First-principles data

r2SCAN+rVV10 run on methylated a-SiO2 slab modeling SiOCH, bearing 2.8 Si-CH3 groups and 1.4 OH groups per nm², reaction O-H* + SiH2(NEt2)2 → O-SiH2(NEt2)* + HNEt2 (SiH2(NEt2)2 = bis(diethylamino)silane), 1.45 nm² of surface per supercell (remark: one patch of a glass that a learned potential made; the slab may have a lower form) finished: Bader net atomic charge of the reacting O at the saddle point = -1.59 e, Bader net atomic charge of the reacting H at the saddle point = 0.53 e, Bader net atomic charge of the reacting Si at the saddle point = 2.99 e, Bader net atomic charge of the reacting N at the saddle point = -1.39 e